Simulation summary

SevenNet-0 (machine-learned potential) predicts that YVCoCu (#38) has an average volume per atom of 17.2 Å^3/atom. PBE+D3(BJ) predicts that WMoS2Se2 (#187) ((0001) biaxial strain, ε = +1%) (remark: doubtful) has a total (electronic + ionic) dielectric constant of 13.6. MACE-MPA-0 (machine-learned potential) gives rhombohedral BiFeO3 (#161) (-1% axial strain in the [11-20] direction) (remark: not the ground state) a strain energy E_s of 0.525 meV/atom and a uniaxial tensile stress (negative in compression) of -1.274 GPa. vdW-DF-cx gives ZnPbO2 (#99) (remark: doubtful: it relaxed to a cell whose proportions differ from the given one's by over 8%) a heat of formation of -1.26 eV/atom. DFT-PBEsol predicts that a sheet of Ta3NbS8 (+3% biaxial strain in its plane) has a work function Φ of 6.09 eV. DFT-PBE predicts that BaSrOTe (#123) has a G_VRH of 24.71 GPa, an aggregate Young's modulus Y (VRH) of 61.06 GPa, an elastic tensor component C11 of 81.09 GPa, an elastic tensor component C12 of 31.14 GPa and an elastic tensor component C13 of 13.52 GPa. DFT-PBEsol gives Ga3PAs2 (P3m1) (+3.38% shear strain between [1-100] and [0001]) a strain energy E_s of 3.273 meV/atom and a shearing stress of 1.439 GPa. Experiment gives TiO2 (anatase, I41/amd) at ambient pressure a smallest direct gap of 3.5 eV. optB88-vdW predicts that TiO2 (#180) (at 6 gigapascals) has a calculated direct band gap of 3.722 eV. revPBE gives CsH2SbO4 (P21) (-1.5% biaxial strain in the (001) plane) a calculated band gap E_g of 2.69 eV. DFT-PBEsol gives CdTa2O6 (#136) (at the lattice parameters of MgTa2O6) an average distance from each atom to its closest neighbor of 1.964 Å and an average distance from the Cd site to its 6 nearest neighbors of 2.186 Å. DFT-PBE predicts that SrCaVO4 (#107) has a heat of formation of -2.75 eV/atom. DFT-r2SCAN predicts that Sn2Pb5Si (R3m) has an electronic density of states near the Fermi level (within about 0.2 eV) of 0.201 states/eV per atom.